[PBE] ordered PbS0.5Se0.5 (space group R-3m), under biaxial strain of +3% in the (11-20) plane, other dimensions fixed: lowest zone-center optical phonon frequency (negative if imaginary) = -57.57 1/cm
[MACE-MPA-0 (machine-learned potential)] HfVN2 (space group P3m1): lowest zone-center optical phonon frequency (negative if imaginary) = 60.64 1/cm
[SCAN] YScN2 (space group P4/mmm): lowest zone-center optical phonon frequency (negative if imaginary) = -142.9 1/cm
[PBE+D3(BJ)] ordered LiCl0.5I0.5 (space group P4mm): lowest zone-center optical phonon frequency (negative if imaginary) = 114.4 1/cm, average high-frequency dielectric constant = 3.489, directionally averaged long-wavelength refractive index = 1.868, birefringence (ne − no) = 0.061
[SevenNet-0 (machine-learned potential)] hcp copper (space group P63/mmc), (0001) biaxial strain, ε = +0.8%: lowest zone-center optical phonon frequency (negative if imaginary) = 104.5 1/cm
[PBE] ordered CoGa0.5Al0.5 (space group P4/mmm), (110) biaxial strain, ε = +1%: lowest zone-center optical phonon frequency (negative if imaginary) = 171.5 1/cm
[PBEsol+D3] gallium selenide, isolated sheet, under an in-plane biaxial strain of +0.75%: lowest zone-center optical phonon frequency (negative if imaginary) = 54.67 1/cm
[SevenNet-0 (machine-learned potential)] NaAlTe2 (space group P3m1): lowest zone-center optical phonon frequency (negative if imaginary) = 34.44 1/cm
[PBE] ordered Cd0.5Zn0.5Te (space group P3m1), (0001) biaxial strain, ε = +1.5%: lowest zone-center optical phonon frequency (negative if imaginary) = 34.43 1/cm
[SevenNet-l3i5 (machine-learned potential)] Ag2ClF (space group P4/mmm): lowest zone-center optical phonon frequency (negative if imaginary) = -52.76 1/cm
[PBE+D3(BJ)] InGaSeTe (space group P-6m2): lowest zone-center optical phonon frequency (negative if imaginary) = 17.99 1/cm
[r2SCAN] Zr2N2S (space group P63/mmc), +2.25% shear strain between [1-100] and [11-20]: lowest zone-center optical phonon frequency (negative if imaginary) = 68.46 1/cm, average high-frequency dielectric constant = 8.589, directionally averaged long-wavelength refractive index = 2.931
[r2SCAN] RuFeTe2Se2 (space group P2/m), under biaxial strain of +1.5% in the (100) plane, other dimensions fixed (remark: doubtful): lowest zone-center optical phonon frequency (negative if imaginary) = 112.1 1/cm
[MACE-MPA-0 (machine-learned potential)] ScIn2GaO6 (space group P-6m2): lowest zone-center optical phonon frequency (negative if imaginary) = 75.21 1/cm
[PBEsol] Na2MgZnAs2 (space group P-4m2), -1% biaxial strain in the (001) plane: lowest zone-center optical phonon frequency (negative if imaginary) = 100.1 1/cm
[PBE] Sb2SeTe2, isolated sheet, under an in-plane biaxial strain of -1%: lowest zone-center optical phonon frequency (negative if imaginary) = 47.03 1/cm
[PBEsol] wurtzite zinc selenide, under biaxial strain of +3% in the (0001) plane, other dimensions fixed: lowest zone-center optical phonon frequency (negative if imaginary) = 50.36 1/cm
[PET-OMat-S (machine-learned potential)] nickel monoboride (space group P63/mmc), (0001) biaxial strain, ε = +3%: lowest zone-center optical phonon frequency (negative if imaginary) = 185.3 1/cm
[MACE-MPA-0 (machine-learned potential)] YSbO4 (space group I41/amd): lowest zone-center optical phonon frequency (negative if imaginary) = 67.35 1/cm
[PBE+D3(BJ)] CuSbPCl (space group P3m1): lowest zone-center optical phonon frequency (negative if imaginary) = 40.21 1/cm
[LAK] YAlN2 (space group P4/mmm): lowest zone-center optical phonon frequency (negative if imaginary) = -333.5 1/cm
[PET-MAD-S 1.6 (machine-learned potential)] MgCuSe2 (space group P3m1): lowest zone-center optical phonon frequency (negative if imaginary) = 56.94 1/cm
[PET-OMAD-S (machine-learned potential)] In2Ga3AsN6 (space group P3m1): lowest zone-center optical phonon frequency (negative if imaginary) = 48.60 1/cm
[SevenNet-l3i5 (machine-learned potential)] BaSn3 (space group Pm-3m): lowest zone-center optical phonon frequency (negative if imaginary) = -65.39 1/cm